First-principles data

Crystal  Symmetry  Theory  Mean imaginary dielectric constant ε₂ due to interband transitions at wavelengths of 800 to 2500 nm
AgSn4Se5  I4/m  r2SCAN+rVV10  8.5
Sc2SiSe  P4/mmm  r²SCAN  21
Zr3NiS  Pnma  r²SCAN  41
Zr4CoBi2  No. 140  r²SCAN  32
CaIrAl  Pbcm  r²SCAN  27
SrCu2Si2  No. 139  r²SCAN  14
BaSrCu2  P63mc  r2SCAN+rVV10  33
CaCuAu11  C2/m  r²SCAN  41
Ca2Pt3AuZn4  P-4m2  r²SCAN  45
ZrTaPd4  No. 65  r²SCAN  18
ZrGa2  No. 141  r²SCAN  36
Cu2Au3In  No. 65  r²SCAN  16
Ag9Zn2Al  No. 123  r²SCAN  21
TaMn2Al5  I4/mmm  r²SCAN  34
Sc3NiRu2  No. 65  r²SCAN  30
Ba2Au3Sn  No. 44  r²SCAN  25
LaNiAl4Ge2  No. 166  r²SCAN  21
Li5Sn2  No. 166  r²SCAN  9.2
BaCuAl2  No. 63  r²SCAN  21
LaNiPdAl5  No. 44  r²SCAN  27
Li3Ba2MgBi4  No. 115  r2SCAN+rVV10  0.72
V2Ru5As  No. 55  r²SCAN  46
La4PtPSe2  P2/m  r2SCAN+rVV10  13
Ti2Pt2Au  No. 127  r²SCAN  39
ZrV  P4/nmm  r²SCAN  40
AsP2  No. 12  r2SCAN+rVV10  3.7
Sc4Ir3Al16  No. 123  r²SCAN  32
NpPtPH  No. 156  r²SCAN  16
AlB2-type zirconium diboride  -  r²SCAN  26
YRhInGa4  No. 123  r²SCAN  28
Y6C2Bi3  I4/mmm  r2SCAN+rVV10  11
Ta3Mn4Al  No. 123  r²SCAN  31